Simulation summary

At the r²SCAN level, a Nb-for-Sc substitution (Nb_Sc) in 2H-CuScO2 [P6_3/mmc] (substituted fraction x = 1/8) (remark: doubtful) shows a largest spin moment on one atom of 1.066 μB.